DFT results

Q: What does PET-OMat-S (machine-learned potential) give for tetragonal Ni3P2 (P-4m2)?
A: The lowest optical phonon at the zone centre (negative if imaginary) is 123.7 cm⁻¹.

Task: estimate the PET-MAD-S 1.6 (machine-learned potential) result for Cs2SnCl2At2 (I4/mmm).
Answer: lowest optical phonon at the zone centre (negative if imaginary) -42.12 cm⁻¹

Q: What does HSE give for Pd2AuAgSn4 (P-3m1)?
A: The lowest optical phonon at the zone centre (negative if imaginary) is 50.04 cm⁻¹.

Q: What does SevenNet-0 (machine-learned potential) give for orthorhombic Nb6ZrHfN8 (Fmmm)?
A: The lowest optical phonon at the zone centre (negative if imaginary) is -187.9 cm⁻¹.

Task: estimate the GGA-PBEsol result for tetragonal CdAuSc (P4/mmm).
Answer: lowest optical phonon at the zone centre (negative if imaginary) 61.09 cm⁻¹

Task: estimate the SevenNet-l3i5 (machine-learned potential) result for tetragonal HgPbSTe (I-4m2).
Answer: lowest optical phonon at the zone centre (negative if imaginary) -102.1 cm⁻¹

Task: estimate the GGA-PBEsol result for In2GaAl2Sb5 (I-4m2).
Answer: lowest optical phonon at the zone centre (negative if imaginary) 32.39 cm⁻¹

Task: estimate the PET-OMat-S (machine-learned potential) result for Co2Rh3Pt2 (C2/m).
Answer: lowest optical phonon at the zone centre (negative if imaginary) 108.1 cm⁻¹